DFT results

According to r2SCAN with HSE06 band edges, the Sc/InAs(001) interface (remark: this method failed a lab check: a barrier's change between two contacts on one III–V crystal; this method failed a lab check: a barrier's change between two nitrides or other such compounds on Si or Ge) has an electron injection barrier of -0.682 eV and a hole injection barrier of 0.931 eV.

At the r2SCAN+rVV10 with HSE06 band edges level, F-43m HoAuSn(110) with a Fm-3m Ag(110) overlayer, lattice match 2 (remark: this method failed a lab check: a barrier's change between two metals on one substrate; 4f levels left out) shows an electron injection barrier of 0.128 eV and a hole injection barrier of -0.0876 eV.

At the r2SCAN with HSE06 band edges level, TaN on Ga2AsSb(001) (remark: this method failed a lab check: a barrier's change between two contacts on one III–V crystal; this method failed a lab check: a barrier's change between two nitrides or other such compounds on Si or Ge) shows an electron injection barrier of 0.394 eV and a hole injection barrier of 0.0173 eV.

According to r2SCAN+rVV10 with HSE06 band edges, F-43m BP(110) with a Fm-3m LaTe(100) overlayer, lattice match 2 (remark: this method failed a lab check: a barrier's change between two metals on one substrate) has an electron injection barrier of 0.983 eV and a hole injection barrier of 0.968 eV.